Simulation summary

At the DFT (PBEsol) level, okayamalite (Ca2B2SiO7) (+2% [100] uniaxial strain) (remark: doubtful) shows a hole mass (harmonic mean over directions) of 6.410 m_e.
At the r2SCAN meta-GGA level, Li4In2Al2Se3S5 [P1, triclinic] (under biaxial strain of +1% in the (100) plane) (remark: doubtful) shows a hole mass (harmonic mean over directions) of 0.680 m_e.
At the mBJ level, wolframite-type MgWO4 (+1.5% [100] uniaxial strain) shows a hole mass (harmonic mean over directions) of 2.954 m_e.
According to rVV10, C7H3F2N [P21/m, monoclinic] (at 6 gigapascals) (remark: doubtful) has a hole mass (harmonic mean over directions) of 2.051 m_e.
At the DFT (PBEsol) level, CsTaAs2O8 [C2/m, monoclinic] (remark: doubtful) shows a hole mass (harmonic mean over directions) of 4.489 m_e.
According to r²SCAN+rVV10, face-centered cubic Xe (remark: doubtful) has a hole mass (harmonic mean over directions) of 1.325 m_e.
At the GLLB-SC level, MgScAlTe4 [I-4] (+1% uniaxial strain along [110]) (remark: doubtful) shows a hole mass (harmonic mean over directions) of 1.029 m_e.
According to DFT (PBEsol), Rb2SnH5F [I4mm, tetragonal] has a hole mass (harmonic mean over directions) of 0.949 m_e and a median energy of the optical transitions of 7.088 eV.
According to LAK, NbVO5 [Cc, monoclinic] (+3% strain along [010], no Poisson relaxation) has a hole mass (harmonic mean over directions) of 2.494 m_e.
At the r2SCAN meta-GGA level, ZnSiN2 [R3m, rhombohedral] shows a hole mass (harmonic mean over directions) of 0.681 m_e.
At the optB88-vdW level, NbS2H [R3m, rhombohedral] shows a hole mass (harmonic mean over directions) of 0.910 m_e.
At the r2SCAN meta-GGA level, Cs2InF5 [P4/mmm, tetragonal] (remark: doubtful) shows a hole mass (harmonic mean over directions) of 5.630 m_e.
At the r2SCAN meta-GGA level, AlIn5P6 [P31m, trigonal] shows a hole mass (harmonic mean over directions) of 0.262 m_e.
According to r²SCAN+rVV10, p-chloranil (C6Cl4O2) (under biaxial strain of +0.75% in the (001) plane) (remark: doubtful) has a hole mass (harmonic mean over directions) of 2.577 m_e.
According to DFT (PBEsol), AgAlSe2O8 [C2/m, monoclinic] (remark: doubtful) has a hole mass (harmonic mean over directions) of 4.668 m_e.
According to DFT (PBEsol), In2O3 [C2/m, monoclinic] has a hole mass (harmonic mean over directions) of 1.177 m_e.
According to TASK, YZn2SbO6 [R3, rhombohedral] (remark: doubtful) has a hole mass (harmonic mean over directions) of 4.787 m_e.
At the LAK level, PbAu2SiSe4 [I222, orthorhombic] shows a hole mass (harmonic mean over directions) of 0.881 m_e.
At the DFT (PBEsol) level, zinc-blende CdS [F-43m] (+0.75% shear strain between [110] and [001]) shows a hole mass (harmonic mean over directions) of 0.272 m_e, an energy relative to the unstrained cell of 0.115 meV/atom and a shear stress of 0.198 GPa. Measurements on unstrained CdS (P63mc) find a hole mass of 0.8 m_e (density-of-states).
According to AM05, GeSiO4 [P-421m] (+0.8% biaxial strain in the (001) plane) has a hole mass (harmonic mean over directions) of 1.297 m_e.
At the r²SCAN+D3(BJ) level, Ne [Fm-3m] (remark: doubtful: two programs disagree under rVV10) shows a hole mass (harmonic mean over directions) of 5.444 m_e.
According to OFR2, Mg2SnSi2O8 [C2/m, monoclinic] (cell parameters taken from Mg2SnGe2O8) (remark: doubtful) has a hole mass (harmonic mean over directions) of 2.666 m_e.
At the DFT (PBEsol) level, MgSiS3 [C2/c, monoclinic] shows a hole mass (harmonic mean over directions) of 1.071 m_e.
According to r2SCAN meta-GGA, BaLa2Nb2O9 [I4/mmm, tetragonal] (-1% [100] uniaxial strain) has a hole mass (harmonic mean over directions) of 1.713 m_e, an energy relative to the unstrained cell of 1.249 meV/atom and a uniaxial stress, positive in tension of -2.707 GPa.
At the rev-vdW-DF2 level, Al2SeSCl2 [Pm, monoclinic] (+2.4% [010] uniaxial strain) shows a hole mass (harmonic mean over directions) of 1.396 m_e and a median energy of the optical transitions of 7.069 eV.
According to DFT (PBEsol), beta-tridymite SiO2 [P63/mmc] (+2.25% shear strain between [11-20] and [0001]) (remark: doubtful) has a hole mass (harmonic mean over directions) of 1.457 m_e.
According to r2SCAN meta-GGA, ordered Cd0.75Hg0.25Te [Fmm2, orthorhombic] (-0.75% [110] uniaxial strain) has a hole mass (harmonic mean over directions) of 0.154 m_e.
At the r²SCAN-L level, Al4SiC4 [P63mc, hexagonal] (under biaxial strain of -2% in the (0001) plane) shows a hole mass (harmonic mean over directions) of 1.070 m_e, an energy relative to the unstrained cell of 14.50 meV/atom and a mean in-plane stress, positive in tension of -10.58 GPa.
According to DFT (PBEsol), In3GaAl3P7 [R3m, rhombohedral] (under biaxial strain of +2% in the (0001) plane) has a hole mass (harmonic mean over directions) of 0.258 m_e, an energy relative to the unstrained cell of 8.636 meV/atom and a mean in-plane stress, positive in tension of 3.040 GPa.
According to DFT-LDA, Al2STe2 [Imm2] has a hole mass (harmonic mean over directions) of 0.464 m_e.
According to r²SCAN+D3(BJ), CH3Cl3Sn [Pnma] (at 2 GPa) (remark: doubtful) has a hole mass (harmonic mean over directions) of 1.208 m_e.
At the AM05 level, CdZnTe2 [P-4m2] shows a hole mass (harmonic mean over directions) of 0.170 m_e.